Calculated properties

## Ni5Ga2Si (space group I4/mmm)
SevenNet-0 (machine-learned potential) results
single-crystal elastic constant C44: 68.41 GPa
Poisson's ratio from the Hill-averaged bulk and shear moduli: 0.402
longitudinal wave speed cL in a polycrystal: 5.529 km/s
speed of sound (shear waves, polycrystal): 2.235 km/s
Debye temperature (elastic): 332.9 K

## MgCu2TiS4 (space group I-4)
r²SCAN results
single-crystal elastic constant C44: 28.09 GPa
Poisson's ratio from the Hill-averaged bulk and shear moduli: 0.372
longitudinal wave speed cL in a polycrystal: 5.517 km/s
speed of sound (shear waves, polycrystal): 2.488 km/s
Debye temperature (elastic): 310.0 K

## Co1 Ni2 Pt1 (space group P4/mmm)
SevenNet-0 (machine-learned potential) results
single-crystal elastic constant C44: 90.64 GPa
Poisson's ratio from the Hill-averaged bulk and shear moduli: 0.362

## Fe7 Ni2 (space group P-3m1)
PET-OMat-S (machine-learned potential) results
single-crystal elastic constant C44: 56.60 GPa
Poisson's ratio from the Hill-averaged bulk and shear moduli: 0.319
longitudinal wave speed cL in a polycrystal: 5.491 km/s
speed of sound (shear waves, polycrystal): 2.832 km/s
Debye temperature (elastic): 418.1 K

## La2PtSe (space group R-3m)
PET-OMAD-S (machine-learned potential) results
single-crystal elastic constant C44: 12.44 GPa
Poisson's ratio from the Hill-averaged bulk and shear moduli: 0.415
longitudinal wave speed cL in a polycrystal: 3.279 km/s
speed of sound (shear waves, polycrystal): 1.249 km/s
Debye temperature (elastic): 139.7 K

## ordered HfAs0.5P0.5 (space group R3m)
PET-OMAD-S (machine-learned potential) results
single-crystal elastic constant C44: 116.1 GPa
Poisson's ratio from the Hill-averaged bulk and shear moduli: 0.267
longitudinal wave speed cL in a polycrystal: 4.775 km/s
speed of sound (shear waves, polycrystal): 2.694 km/s
Debye temperature (elastic): 338.0 K

## scheelite calcium tungsten oxide
GGA-PBEsol results
single-crystal elastic constant C44: 28.08 GPa
Poisson's ratio from the Hill-averaged bulk and shear moduli: 0.343
longitudinal wave speed cL in a polycrystal: 4.386 km/s
speed of sound (shear waves, polycrystal): 2.142 km/s
Debye temperature (elastic): 305.9 K
experimental value: C44 33.7 GPa (scheelite, single crystal, 298 K), Poisson's ratio 0.299 (tetragonal, 293 K, Hill average of measured adiabatic single-crystal elastic constants), longitudinal speed of sound 4.553 km/s (tetragonal, 295 K, Hill average of single-crystal elastic constants), transverse speed of sound 2.466 km/s (tetragonal, 293 K, Hill average of single-crystal elastic constants), Debye temperature 349.1 K (tetragonal, 293 K, from elastic constants, Hill average of single-crystal elastic constants)

## Br2 Ca2 F1 H1 (space group P-4m2)
optB88-vdW results
single-crystal elastic constant C44: 22.13 GPa
Poisson's ratio from the Hill-averaged bulk and shear moduli: 0.225
longitudinal wave speed cL in a polycrystal: 3.990 km/s
speed of sound (shear waves, polycrystal): 2.377 km/s
Debye temperature (elastic): 289.0 K

## Mg1 Sr8 (space group I4/mmm)
PET-MAD-S 1.6 (machine-learned potential) results
single-crystal elastic constant C44: 12.93 GPa
maximum zone-centre vibrational frequency of the computational cell: 121.0 cm^-1
Poisson's ratio from the Hill-averaged bulk and shear moduli: 0.314

## Bi1 Cu1 Sr1 (space group P-6m2)
PET-OMAD-S (machine-learned potential) results
single-crystal elastic constant C44: 19.00 GPa
Poisson's ratio from the Hill-averaged bulk and shear moduli: 0.251
longitudinal wave speed cL in a polycrystal: 3.215 km/s
speed of sound (shear waves, polycrystal): 1.853 km/s
Debye temperature (elastic): 203.4 K

## Fe1 Ir1 Si2 Y1 (space group I-4m2)
SevenNet-l3i5 (machine-learned potential) results
single-crystal elastic constant C44: 67.88 GPa
Poisson's ratio from the Hill-averaged bulk and shear moduli: 0.321
longitudinal wave speed cL in a polycrystal: 5.459 km/s
speed of sound (shear waves, polycrystal): 2.802 km/s
Debye temperature (elastic): 371.3 K

## Al1 Ti5 Zn4 (space group P4/mmm)
r²SCAN results
remark: doubtful
single-crystal elastic constant C44: 112.1 GPa
highest spin moment of any atom: 0.817 Bohr magnetons
Poisson's ratio from the Hill-averaged bulk and shear moduli: 0.253

## Bi2 Cs2 K2 Zn1 (space group R-3m)
r²SCAN results
single-crystal elastic constant C44: 3.65 GPa
Poisson's ratio from the Hill-averaged bulk and shear moduli: 0.274
longitudinal wave speed cL in a polycrystal: 2.154 km/s
speed of sound (shear waves, polycrystal): 1.203 km/s
Debye temperature (elastic): 108.5 K

## PbS (space group P63/mmc)
DFT-LDA results
single-crystal elastic constant C44: 44.69 GPa
Poisson's ratio from the Hill-averaged bulk and shear moduli: 0.308
longitudinal wave speed cL in a polycrystal: 3.587 km/s
speed of sound (shear waves, polycrystal): 1.891 km/s
Debye temperature (elastic): 213.1 K
experimental value: PbS (Fm-3m): transverse speed of sound 1900 m/s (300 K, ultrasonic pulse-echo); PbS (cubic, Fm-3m): Debye temperature 227 K (single crystal); PbS (galena, Fm-3m): Poisson's ratio 0.28 (isotropic mean value for mineral), longitudinal speed of sound 3.77 km/s

## Cu1 Rh3 (space group R-3m)
MACE-MPA-0 (machine-learned potential) results
single-crystal elastic constant C44: 81.42 GPa
Poisson's ratio from the Hill-averaged bulk and shear moduli: 0.301
longitudinal wave speed cL in a polycrystal: 5.653 km/s
speed of sound (shear waves, polycrystal): 3.017 km/s
Debye temperature (elastic): 418.6 K

## Al1 Co1 Pt1 Ti1 (space group I-4m2)
MACE-MPA-0 (machine-learned potential) results
single-crystal elastic constant C44: 97.08 GPa
Poisson's ratio from the Hill-averaged bulk and shear moduli: 0.339
longitudinal wave speed cL in a polycrystal: 5.529 km/s
speed of sound (shear waves, polycrystal): 2.728 km/s
Debye temperature (elastic): 379.6 K

## Al2 As4 B1 In1 (space group R3m)
GGA-PBEsol results
single-crystal elastic constant C44: 33.52 GPa
Poisson's ratio from the Hill-averaged bulk and shear moduli: 0.290
HV (empirical estimate): 5.365 GPa
longitudinal wave speed cL in a polycrystal: 5.134 km/s
speed of sound (shear waves, polycrystal): 2.790 km/s
Debye temperature (elastic): 331.8 K

## I6 Nb1 Rb1 (space group R-3)
r²SCAN results
single-crystal elastic constant C44: 6.94 GPa
Poisson's ratio from the Hill-averaged bulk and shear moduli: 0.308
longitudinal wave speed cL in a polycrystal: 1.756 km/s
speed of sound (shear waves, polycrystal): 0.924 km/s
Debye temperature (elastic): 88.11 K

## ZrTi2Fe3 (space group P4/mmm)
SevenNet-l3i5 (machine-learned potential) results
single-crystal elastic constant C44: 32.57 GPa
Poisson's ratio from the Hill-averaged bulk and shear moduli: 0.371
longitudinal wave speed cL in a polycrystal: 5.639 km/s
speed of sound (shear waves, polycrystal): 2.554 km/s
Debye temperature (elastic): 356.5 K

## ordered ScIn0.8Ga0.2 (space group P4/mmm)
SevenNet-0 (machine-learned potential) results
single-crystal elastic constant C44: 22.77 GPa
Poisson's ratio from the Hill-averaged bulk and shear moduli: 0.411
longitudinal wave speed cL in a polycrystal: 3.942 km/s
speed of sound (shear waves, polycrystal): 1.534 km/s
Debye temperature (elastic): 184.8 K

## Ge3 Ru1 Sr1 (space group I4mm)
MACE-MPA-0 (machine-learned potential) results
single-crystal elastic constant C44: 31.62 GPa
Poisson's ratio from the Hill-averaged bulk and shear moduli: 0.328
longitudinal wave speed cL in a polycrystal: 4.272 km/s
speed of sound (shear waves, polycrystal): 2.159 km/s
Debye temperature (elastic): 261.3 K

## Br6 Mg2 Mn1 (space group P-31m)
r²SCAN+rVV10 results
single-crystal elastic constant C44: 5.92 GPa
highest spin moment of any atom: 4.601 Bohr magnetons
Poisson's ratio from the Hill-averaged bulk and shear moduli: 0.263

## Fe3 Hf2 Sn1 (space group P63/mmc)
PET-OMat-S (machine-learned potential) results
single-crystal elastic constant C44: 38.88 GPa
Poisson's ratio from the Hill-averaged bulk and shear moduli: 0.288
longitudinal wave speed cL in a polycrystal: 4.324 km/s
speed of sound (shear waves, polycrystal): 2.358 km/s
Debye temperature (elastic): 312.5 K

## Zr2Ta3Ir (space group P63/mmc)
MACE-MPA-0 (machine-learned potential) results
single-crystal elastic constant C44: 59.24 GPa
Poisson's ratio from the Hill-averaged bulk and shear moduli: 0.335
longitudinal wave speed cL in a polycrystal: 4.285 km/s
speed of sound (shear waves, polycrystal): 2.132 km/s
Debye temperature (elastic): 265.2 K